compound; space group; case; method; result
Ga8Pb; I4/mmm; using the Al8Pb cell parameters; LDA; DOS near E_F (about ±0.2 eV) 0.386 states/eV per atom
RuSe4; C2/m; +1.5% biaxial strain in the (001) plane; OFR2; computed band gap E_g 0.0 eV
W2Si3C5; Imm2; under uniaxial strain of +3% in the [010] direction, other dimensions fixed; PBEsol; "DOS near E_F (about ±0.2 eV) 0.398 states/eV per atom; strain energy E_s 10.50 meV per atom; applied uniaxial stress (σ > 0 for tension) 10.20 GPa"
Sr3MoO6; C2/m; at p = 10 GPa; CHGNet 0.3.0 (machine-learned potential); V/N 14 Å³ per atom
NbTi2SSe5; P3m1; -; r2SCAN+rVV10; DOS near E_F (about ±0.2 eV) 0.389 states/eV per atom
calcium thioaluminate; I422; -; r2SCAN; hole conductivity effective mass (directional harmonic mean) 1.151 mₑ
Sc3Ni2Cu; P-3m1; -; HSE06; DOS near E_F (about ±0.4 eV) 0.538 states/eV per atom
Mg3Cd2HgTe6; Cm; -; GLLB-SC; hole conductivity effective mass (directional harmonic mean) 0.381 mₑ